Calculated properties

TiN(111), with a full layer of F in the places of the next N versus amorphous SiO2 with 4.1 OH per nm², initial uptake of tricarbonyl(trimethylenemethane)ruthenium after the inhibitor (dimethylamino)trimethylsilane (100 Pa; a layer with a one-molecule gap in each cell wherever it stays), partial pressure of the precursor: 10 Pa / transition-state theory on optB88-vdW//r²SCAN+rVV10 (no better than guessing on published processes) (remark: r2SCAN+rVV10 missed its lab check on sticking probabilities; first steps on ideal surfaces, not a film's selectivity; one patch of a glass that a learned potential made; the reference surface relaxed to a lower form; the slab has a lower form; this approach missed its lab check on selectivity; uptake on F-covered TiN may be too high; uptake on SiO2 is rough) / log10 of the uptake rate on F-covered TiN over that on SiO2 (150 °C) -3.2